{"compound": "Zr6Sc2Si", "space_group": "Immm", "method": "MACE-MPA-0 (machine-learned potential)", "shear sound speed (polycrystalline) [km s⁻¹]": 2.420, "Debye temperature derived from elastic moduli [K]": 289.3}
{"compound": "ZrTi3Pd12", "space_group": "P-3m1", "method": "SevenNet-l3i5 (machine-learned potential)", "shear sound speed (polycrystalline) [km s⁻¹]": 2.244, "Debye temperature derived from elastic moduli [K]": 301.9}
{"compound": "Ir2PtCo3", "space_group": "P4/mmm", "method": "DFT (PBEsol)", "shear sound speed (polycrystalline) [km s⁻¹]": 3.122, "Debye temperature derived from elastic moduli [K]": 446.4}
{"compound": "monoclinic TlIn3Sc4O8", "space_group": "Pm, No. 6", "method": "SevenNet-l3i5+D3(BJ) (machine-learned potential)", "shear sound speed (polycrystalline) [km s⁻¹]": 1.773, "Debye temperature derived from elastic moduli [K]": 229.1}
{"compound": "monoclinic ordered Mg0.5Cd0.5Zn2P2", "space_group": "C2/m, No. 12", "method": "PET-OMat-S (machine-learned potential)", "shear sound speed (polycrystalline) [km s⁻¹]": 2.315, "Debye temperature derived from elastic moduli [K]": 293.7}
{"compound": "monoclinic ordered YPTe0.75Se0.25", "space_group": "Cm, No. 8", "method": "PET-MAD-S 1.6 (machine-learned potential)", "shear sound speed (polycrystalline) [km s⁻¹]": 2.527, "Debye temperature derived from elastic moduli [K]": 290.0}
{"compound": "trigonal La9Co2NiBi3", "space_group": "P-3m1, No. 164", "method": "MACE-MPA-0 (machine-learned potential)", "shear sound speed (polycrystalline) [km s⁻¹]": 1.394, "Debye temperature derived from elastic moduli [K]": 149.7}
{"compound": "orthorhombic ordered TiMo0.5W0.5Ag3Al3", "space_group": "Fmmm, No. 69", "method": "PET-OMAD-S (machine-learned potential)", "shear sound speed (polycrystalline) [km s⁻¹]": 2.147, "Debye temperature derived from elastic moduli [K]": 286.5}